Ba2InSbTe2 in Pnma, no. 62 / HSE06 hybrid DFT / E_f: -1.32 eV per atom
NdAsO4 in P21/c, no. 14 / PBE0 / E_f: -2.46 eV per atom
K2NH2 in C2, no. 5 / r²SCAN+rVV10 / E_f: -0.32 eV per atom
ordered OsGe0.25Si0.75 in P21, no. 4 / r2SCAN meta-GGA / E_f: -0.24 eV per atom
ScTi6C3O6 in P-31m, no. 162 / r2SCAN meta-GGA / E_f: -2.46 eV per atom
Ta3Ru8Al7 in Cmmm / r2SCAN meta-GGA / E_f: -0.81 eV per atom
ilmenite NaBiO3 in R-3 / r²SCAN+rVV10 / E_f: -1.33 eV per atom
Mg3Ga4O9 in C2/m, no. 12 / r2SCAN meta-GGA / E_f: -2.43 eV per atom
LuZrN2 in Pmma, no. 51 / GGA-PBEsol / E_f: -1.94 eV per atom
Ta3V7O25 in P4/n / r2SCAN meta-GGA / E_f: -2.66 eV per atom
BiAl2Se4 in P4/nnc, no. 126 / r²SCAN+rVV10 / E_f: -0.85 eV per atom
IrPSe in P213, no. 198 / r²SCAN+rVV10 / E_f: -0.75 eV per atom
CuMg2AlTe4 in I-4 / HSEsol / E_f: -0.74 eV per atom
GaPO4 in Pna21, no. 33 / HSE06 hybrid DFT / E_f: -2.24 eV per atom [experiment: GaPO4 (trigonal, P3121): formation enthalpy = -1413 kJ/mol]
BaIn2O4 in Fd-3m / HSE06 hybrid DFT / E_f: -1.91 eV per atom
Zr2TlO in P-3m1 / r2SCAN meta-GGA / E_f: -1.31 eV per atom
WRe2Ga3Si3 in Pmmn / r2SCAN meta-GGA / E_f: -0.23 eV per atom
Ba2PdSi in P21/m, no. 11 / r2SCAN meta-GGA / E_f: -0.60 eV per atom
Hf2Sn2C in P63/mmc, no. 194 / r2SCAN meta-GGA / E_f: -0.61 eV per atom
Li2MgGe in Fm-3m, no. 225 / r2SCAN meta-GGA / E_f: -0.30 eV per atom
CsCoGa4Sb2 in P4/mmm, no. 123 / r2SCAN meta-GGA / E_f: -0.23 eV per atom
Ga2CrSe4 in P-3m1, no. 164 / r²SCAN+rVV10 / E_f: -0.69 eV per atom
RhTa2O6 in P42/mnm, no. 136 / r2SCAN meta-GGA / E_f: -2.47 eV per atom
Ca2Y2HfCO2N2 in I4/mmm, no. 139 / r2SCAN meta-GGA / E_f: -2.22 eV per atom